DFT results

## monoclinic CsCeF5 in P2_1/c, #14, (001)-oriented surface, outermost layer CsF, subsurface Cs
r²SCAN results
out-of-plane displacement of outer cesium atoms (positive away from the slab centre): 0.04 Å
out-of-plane displacement of outer fluorine atoms (positive away from the slab centre): -0.52 Å

## β-Ga2O3 in C2/m, interstitial Li
HSE results
remark: shallow levels aren't counted
only thermodynamically stable charge state: 1 e

## tetragonal MgGeSb2 in I-42d, #122, (101)-oriented surface, outermost layer Sb, subsurface Mg and, on the other side, outermost layer Mg, subsurface Sb
r2SCAN+rVV10 results
average surface energy: 0.73 J/m2
mean direction-averaged surface stress (tensile positive): 1.2 N/m

## tuite (tricalcium phosphate), substitutional Na on the Ca site, site 6c at 0 0 0.2
r2SCAN with HSE06 band edges results
remark: further charges may be stable
acceptor ionization energy (1−/0): 1.34 eV
E_CBM - E(1−/0): 6.15 eV

## MgGaF5 in C2221, interstitial F
r2SCAN with HSE06 band edges results
E(0/1+) - E_VBM: 1.75 eV
donor ionization energy (0/1+): 6.59 eV
acceptor ionization energy (1−/0): 3.19 eV
E_CBM - E(1−/0): 5.15 eV

## monoclinic LaAsO3 in P2_1/m, #11, (11-1)-oriented surface, outermost layer O, subsurface AsO, from the bulk band edges
r²SCAN results
IP: 5.57 eV

## tetragonal CuMg2InS4 in I-42m, #121, (001)-oriented surface, outermost layer a half layer of CuIn, subsurface 2 S, from the bulk band edges
HSE results
IP: 5.44 eV

## tetragonal CaCuSF in P4/nmm, #129, S vacancy, in the growth that favours it most
r2SCAN with HSE06 band edges results
remark: further charges may be stable
formation energy (E_F = E_g/2): 2.28 eV